WC run on IrPtGe2 (P21/m), (010) surface, 5.5 Å film (remark: doubtful: it includes the strain energy of another functional's geometry) finished: surface energy per unit area = 1.71 J m-2
DFT-r2SCAN run on Sr2CuSi (R3m), (11-20) surface, 10.4 Å film finished: surface energy per unit area = 0.71 J m-2
r2SCAN+D3(BJ) run on CuInS₂ (copper indium sulfide) (Pnma, orthorhombic), (010) surface, 9.5 Å slab (remark: doubtful: it includes the strain energy of another functional's geometry) finished: surface energy per unit area = 0.69 J m-2
DFT (LDA) run on Rh₂In₂Sn(101) surface (P4/mbm, tetragonal), 11.4 Å slab (remark: doubtful: it includes the strain energy of another functional's geometry) finished: surface energy per unit area = 1.42 J m-2
DFT-PBEsol run on Ti5TaIn4 (P4/mmm), (101) surface, 11.7 Å film finished: surface energy per unit area = 1.75 J m-2
r2SCAN+rVV10 run on La₂Ni₂Sn(100) surface (P4/mbm, tetragonal), 7.5 Å slab finished: surface energy per unit area = 1.32 J m-2
rev-vdW-DF2 run on WRh₂(101) surface (I4₁/amd, tetragonal), 7.6 Å slab (remark: doubtful: it includes the strain energy of another functional's geometry) finished: surface energy per unit area = 3.38 J m-2
DFT-r2SCAN run on HfTiCu(101) surface (P4/mmm, tetragonal), 11.7 Å slab finished: surface energy per unit area = 2.31 J m-2
PBEsol+U run on CmCl3 (P63/m), (0001) surface, 6.2 Å film finished: surface energy per unit area = 0.45 J m-2
DFT-PBEsol run on CaLa₄Y(110) surface (P4/mmm, tetragonal), 10.4 Å slab finished: surface energy per unit area = 0.84 J m-2
PET-OMat-S (machine-learned potential) run on W₃MoCr₂(110) surface (P4/mmm, tetragonal), 6.5 Å slab finished: surface energy per unit area = 3.10 J m-2
DFT-r2SCAN run on Hf₁₀Ga₆N(11-20) surface (P-31m, trigonal), 7.9 Å slab finished: surface energy per unit area = 2.15 J m-2